compound & case & theory & lattice parameter a [Å] & lattice constant c [Å] \\
\hline
hcp Cu & biaxially strained by +1.5% in the (0001) plane & PBEsol & 2.562 & 4.098 \\